Calculated properties

formula  symmetry  functional  E_f [eV/atom]
Na2LiBiCl6  R3  r2SCAN+rVV10  -1.76